First-principles data

Formula, Symmetry, System, Method, Remark, Result
gas-phase dissociative electron attachment e⁻ + GeH2(tBu) → GeH(tBu) + H⁻, -, -, ωB97M-V//ωB97X-D3(BJ), not checked against measurements, thermodynamic threshold energy at 0 K 1.60 eV
t-ZrO2:Er (P42/nmc) with 18.8% Er on the cation sublattice and 4.69% charge-compensating V_O on the O sublattice, -, "no applied stress, one SQS realization with cell contents Zr26Er6O61", r2SCAN+rVV10, not checked against measurements; nearer to cubic than to tetragonal, "Hill-averaged bulk modulus 188 GPa; Hill shear modulus, GH 70 GPa"
the reaction Zn(C2H5)2* + MoO2I2* → Zn(C2H5)2I* + MoO2I* on Mo(110), -, -, rev-vdW-DF2, "this method missed its lab check; only an estimate, as no saddle converged; a reactant or product has no intact minimum", "ETS − EIS, with the reactants adsorbed separately as the initial state 1.02 eV"
the intermediate in the aqueous cleavage of the Si-H bond of Si(SiH3)2F-H (a cluster model of silicon) by OH⁻, -, "3 further explicit waters, etchant at 1 mol/L, associative path; at this point: adduct", B3LYP-D4/C-PCM, -, Si–H distance to the leaving group 1.484 angstrom; internuclear separation R(Si–O) of the new bond 1.798 angstrom; angle of the new bond relative to the bond to the leaving group 90 deg
diamond cubic Si, -, "germanium–nitrogen complex (Ge_{Si}–N_{i}), charge 0, spin 1/2, about Cs symmetry, nucleus: Si with 1 N at 1.76 Å, 2 Si at 2.33 Å and 1 Ge at 2.49 Å, 3.0 Å from the atom with the most spin", HSE06, -, integrated spin magnetization in the atom's Voronoi volume 0.015 electrons; atomic s spin population ρs (PAW sphere) 0.006 electrons; p-orbital spin population in the atom's PAW sphere 0.004 electrons; integrated d spin density inside the atomic PAW sphere 0.001 electrons
ZrSi, "Cmcm, #63", "exchange of a host Zr atom with a neighboring Zr vacancy, d = 3.44 Å, Δ(x, y, z) = (0, 0.29, -0.5) in fractional coordinates", r2SCAN, not checked against measurements, migration energy Em 4.78 eV
"polar orthorhombic (Pca21) ZrO2 with Y on 6.25% of the cation sites, compensating vacancies on 1.56% of the O sites and uncompensated vacancies on 1.56% of the O sites", -, "stress-free, one quasi-random Zr30Y2O62 cell, uniform polarization reversal with the polar and spacer layers swapping roles", r2SCAN, the same calculation in r2SCAN+rVV10 missed its lab check; real films switch at far lower fields, "intrinsic coercive field for forward switching, from the steepest slope of the energy path 7.1 MV/cm; homogeneous-switching coercive field from the path's steepest slope, backward 6.9 MV/cm"
"clean (2×1)-reconstructed Si0.75Ge0.25(001) under −1.0% epitaxial strain, matched to Si", -, "reaction AsH3(g) → AsH2* + H* (dissociative adsorption) at the two atoms of one dimer (bare Si and bare Si), 2.36 nm² surface cell", HSE06-D3(BJ)//r2SCAN+rVV10, r2SCAN+rVV10 missed its lab check on barriers; one random arrangement of the alloy, activation barrier relative to the adsorbed state 0.71 eV; apparent barrier referenced to separated reactants -0.48 eV; reverse reaction barrier 2.04 eV
GaInZnO4, "R3m, #160", "tin-on-gallium substitution (SnGa), modeled as ordered, net charge +1 per defect, ignoring phonon scattering by free carriers, mean over all directions", PBEsol (partly with r2SCAN force constants) + T-matrix and Boltzmann transport, "the same calculation in r2SCAN missed its lab check on dopants that give free carriers; the defect's scattering is probably a little low; the real, disordered material conducts heat much less well", "κ_lat(300 K) at a defect concentration of 1×10¹⁷ cm⁻³ 23.2 W/(m·K); lattice component of the thermal conductivity at 300 K with 1 × 10¹⁸ defects per cm³ 23.2 W/(m·K); phonon contribution to the thermal conductivity at 300 K with 1 × 10¹⁹ defects per cm³ 23.0 W/(m·K); kph (300 K, defect conc. 1e20 cm⁻³) 21.7 W/(m·K); 300 K lattice thermal conductivity at a defect density of 1E21 cm-3 16.1 W/(m·K)"
the aqueous equilibrium [Cu(H2O)6]²⁺ + C4H5NO4²⁻ ⇌ [Cu(C4H5NO4)(H2O)3] + 3 H2O, -, "ligand, in any protonation state: iminodiacetate", ωB97M-V/SMD//B3LYP-D4 with no outer waters, this method missed its lab check; the method's mean absolute error on like measurements is 8.1 log units, log₁₀ K_bind (25 °C) 26.7; ΔrG° at 25 °C -152.4 kJ/mol
β-Si3N4(0001) with 6.0 NH2 and 6.0 NH per nm², -, "band of the rock of CH3 bonded to Si (the 3rd highest in wavenumber of 4 such; one mode per cell) at the reacting site after the step N-H* + SiMe3(NMe2) → N-SiMe2(NMe2)* + CH4, 1.5 nm² cell", PBEsol, such values missed their lab check in r2SCAN+rVV10; the product may have lower forms, harmonic vibrational wavenumber ν̃ 719 cm^-1
amorphous Al2O3 with 7.2 OH per nm², -, "surface O atom (bonded to H, and to C of the adsorbate; donating an H bond to O; 1.1 Å below the adsorbate-free surface's top heavy atom) beside reacted HCHO (turned into CH3O2 (with OH from the slab, on Al)), coverage 0.90 per nm²", HSE06 ΔSCF on r2SCAN+rVV10 geometries, "one small patch, and a learned potential made the glass; the surface is metastable, as it has a lower form; other products may be lower", "EB(O 1s) (adsorbate-free surface E_vac = 0, calibrated to one experimental line) 537.68 eV; EB(O 1s) − EB(substrate O 1s) 1.69 eV"